Computed values

r2SCAN gives a ScRh3/ZnSe (110) Schottky junction an interface energy of -0.08 J/m².
r2SCAN predicts that a ScB12/GaN (10-10) Schottky junction has an interface energy of 1.78 J/m².
r2SCAN gives a NiSi/Si (111) Schottky junction an interface energy of 1.21 J/m².
r2SCAN gives a Be/GaN (10-10) Schottky junction an interface energy of 0.42 J/m².
r2SCAN predicts that a Pd2Ge/SiGe (001) Schottky junction has an interface energy of 0.79 J/m².
r2SCAN gives Cr3Ga on AlN(000-1) an interface energy of 2.72 J/m².
r2SCAN predicts that ScAl3 on AlGaAs2(110) has an interface energy of -0.35 J/m².
r2SCAN gives a ZrSi/AlSb (110) Schottky junction an interface energy of 1.08 J/m².
r2SCAN gives a Gd3Si5/Si (110) Schottky junction, with Sr segregated at the interface an interface energy of 0.60 J/m².
r2SCAN gives a Lu3Si5/InGaAs2 (110) Schottky junction an interface energy of -0.15 J/m².
r2SCAN gives a Ru/GaN (10-10) Schottky junction an interface energy of 2.95 J/m².
r2SCAN gives Tb on AlGaSb2(001) an interface energy of -2.68 J/m².